DFT results

## [TeO(C6H4O2)(OH)3]− in water, octahedral, singlet, ligand bound by 2 phenolic O; ligand, in any protonation state: catecholate
B3LYP-D4/C-PCM with no outer waters results
shortest bond length from Te to the ligand's phenolic O: 2.046 Å
longest bond length from Te to the ligand's phenolic O: 2.055 Å
bond length from Te to oxo: 1.849 Å
shortest bond length from Te to hydroxide: 1.982 Å
longest bond length from Te to hydroxide: 2.005 Å